zinc blende ZnO with Li on 8.33% of the cation sites and compensating vacancies on 4.17% of the O sites, stress-free, one quasi-random Zn44Li4O46 cell
functional: HSE06 on r2SCAN+rVV10 geometries
remark: this method missed its lab check
calculated band-gap energy (counting any defect levels): 2.43 eV

α-cristobalite SiO2(101) with 4.9 single silanols per nm², C atom (in C2H8NSi; bonded to 3 H and N; one of 2 alike) of the adsorbed product of the step O-SiH(NMe2)2* → O-SiH2(NMe2)* + MeN=CH2 (earlier: SiH(NMe2)3 binds at O-H and loses NMe2 as HNMe2), coverage 0.61 per nm²
functional: HSE06 ΔSCF on r2SCAN+rVV10 geometries
remark: not checked against measurements; the product may have lower forms
C 1s core-level shift relative to C bonded to 3 H and N in gas-phase SiH(NMe2)3: 0.27 eV

w-AlN, Ni_Al center, charge -1, spin 1, about Cs symmetry, nucleus: Ni with 4 N at 2.01 to 2.03 Å, part of the defect and with the most spin
functional: HSE06 hybrid DFT
remark: transition-metal guests' couplings missed their lab check; much of the isotropic part may be the PAW potential's error; the orbital term is left out, and may be large
nickel-61 hyperfine coupling tensor eigenvalue closest to zero: 29.9 MHz
⁶¹Ni principal hyperfine coupling constant of intermediate magnitude: 43.9 MHz
⁶¹Ni principal hyperfine coupling constant (largest in magnitude): 72.8 MHz
core-polarisation contribution to a_iso(⁶¹Ni): 82.7 MHz

the aqueous cleavage of the Y-O bond of YF2(H2O)-OY(OH)2(H2O) (a cluster model of Y2O3) by F⁻, 3 further explicit waters, etchant at 1 mol/L, a path on which the metal first binds the new group
functional: PBE0-D3(BJ)/SMD//B3LYP-D4
remark: this method missed its lab check; in ωB97M-V/SMD it lies below a neighboring minimum, so is no barrier from that side; includes the metal's uptake of water; the metal may hold too few waters; forms with a further bridge, which can be much lower, were left out
ΔG‡ for Y-O bond cleavage via TS3 measured from the separated reactants at 25 °C: -29.7 kJ mol⁻¹